formula	space group	case	method	remark	energy of substitution [eV]
AgAuF4	Fmmm	K substituting for Ag, 1 in 4	SevenNet-l3i5 (machine-learned potential)	-	-3.9
GeSi4C5	I-4	In substituting for Ge, 1 in 4	PBE+D3(BJ)	doubtful: it includes the strain energy of another functional's geometry	2.8
SnSb$_2$Te$_4$	-	Bi-for-Sn substitution in a sheet, under +1% of biaxial strain in its plane, 1 in 4	MACE-MPA-0+D3(BJ) (machine-learned potential)	-	0.2
Sc$_2$InAlN$_4$	#10	Ti-for-Sc substitution (site 1 of 2), under -0.5% of biaxial strain in the (001) plane (on the ordered crystal's own axes), 1 in 8	PBE	doubtful: it includes the strain energy of another functional's geometry	0.8
ZrBeSi	#194	Al-for-Si substitution, 1 in 8	PET-OMat-S (machine-learned potential)	-	1.2
YSc$_2$N$_3$	#63	Ge-for-N substitution (next to 5 Sc and 1 Y), 1 in 12	SevenNet-l3i5 (machine-learned potential)	-	4.8
α′-Ag$_3$In	-	Zn-for-In substitution, 1 in 8	MACE-MPA-0 (machine-learned potential)	-	0.1
Al$_2$NP	#156	O-for-N substitution, 1 in 9	PBEsol	doubtful	-1.7
Sc$_2$InGaN$_4$	#139	Ti-for-Ga substitution, 1 in 4	SevenNet-0 (machine-learned potential)	-	-2.8
Ta3Ge5Si	C2	Nb substituting for Ta (next to 7 Ge and 3 Si), 1 in 9	MACE-MPA-0 (machine-learned potential)	-	-0.4
RuIr$_3$O$_8$	#65	Sb-for-Ir substitution (site 2 of 2), 1 in 6	LDA	-	-0.1
Ba$_2$HF$_3$	#160	Se-for-F substitution (site 3 of 3), 1 in 12	SevenNet-l3i5 (machine-learned potential)	-	5.2
WMoSi4	P2	V substituting for W (site 2 of 3), 1 in 6	SevenNet-0+D3(BJ) (machine-learned potential)	-	-0.3
YSe	#139	I-for-Se substitution, under -2.4% of biaxial strain in the (001) plane, 1 in 16	LDA	doubtful: it includes the strain energy of another functional's geometry	2.5
SnGe	#156	Bi-for-Ge substitution (next to 4 Ge), 1 in 12	MS2	doubtful: it includes the strain energy of another functional's geometry	0.4
GaAl2Sb3	Imm2	Sn substituting for Sb (next to 2 Al and 2 Ga), 1 in 15	PBE+D3(BJ)	doubtful: it includes the strain energy of another functional's geometry	0.9
SnGe$_2$Si$_2$	#8	Al-for-Si substitution (site 3 of 4), 1 in 12	r²SCAN	-	-0.2
LaBiFe$_2$O$_6$	#146	Cd-for-Fe substitution (site 1 of 2), 1 in 6	RPBE	doubtful: it includes the strain energy of another functional's geometry	1.6
NbSnS$_3$Se	#8	N-for-S substitution (site 5 of 6), 1 in 18	rVV10	-	1.5
GeS	-	I-for-S substitution in a sheet, 1 in 16	PBE	-	1.5
In$_2$Ga$_2$AlSb$_5$	#160	Cd-for-Al substitution, 1 in 4	optB88-vdW	doubtful: it includes the strain energy of another functional's geometry	0.8
PdNiSi$_2$	#31	Zn-for-Si substitution (site 2 of 2), 1 in 16	r²SCAN	-	0.0
rutile MgF2	P42/mnm	S substituting for F, 1 in 16	r²SCAN	-	7.0
SnSSe	#109	In-for-Sn substitution, 1 in 8	PET-OMAD-S (machine-learned potential)	-	0.4
NbSn3S6Se2	P-3m1	Br substituting for Se, 1 in 6	PET-MAD-S 1.6 (machine-learned potential)	doubtful: it includes the strain energy of another functional's geometry	-0.5
MgSc$_4$CdAl$_2$	#166	Ag-for-Mg substitution, 1 in 4	PET-MAD-S 1.6 (machine-learned potential)	-	-0.4
Pb$_6$SeTe$_5$	#164	Bi-for-Pb substitution (site 3 of 3), 1 in 18	AM05	doubtful: it includes the strain energy of another functional's geometry	1.0
TaNbVN3	R3	Bi substituting for Ta, 1 in 4	PET-OMat-S (machine-learned potential)	-	6.9
InAlN$_2$	#156	Pb-for-In substitution (site 3 of 3), 1 in 9	LDA	doubtful: it includes the strain energy of another functional's geometry	2.6
GaInP$_2$	#12	Se-for-P substitution, 1 in 18	SevenNet-l3i5 (machine-learned potential)	-	-1.7
Y$_2$Sc$_3$In$_2$N$_7$	#44	Zr-for-In substitution (site 1 of 2), 1 in 4	LDA	doubtful: it includes the strain energy of another functional's geometry	-4.6
Hf$_2$Te$_3$S$_3$	-	I-for-Te substitution (site 3 of 3) in a sheet, under +1% of biaxial strain in its plane, 1 in 12	r²SCAN	doubtful: it includes the strain energy of another functional's geometry	0.0